{"compound": "single Ir adatom at a B-type step on Ir(111) with 50% Sn in the edge row, at every other site", "method": "transition-state theory on r2SCAN+rVV10", "remark": "this method missed its lab check on barriers; the search for paths was incomplete; the adatom is metastable, as it's lower once it enters or rearranges the surface; a saddle lies slightly off the traced path; the added element's arrangement is assumed", "terrace site-to-site jump frequency per path at 25 °C [s⁻¹]": 9.2e+06, "terrace site-to-site jump frequency per path at 100 °C [s⁻¹]": 1.1e+08, "terrace site-to-site jump frequency per path at 250 °C [s⁻¹]": 1.9e+09, "terrace site-to-site jump frequency per path at 400 °C [s⁻¹]": 9.1e+09}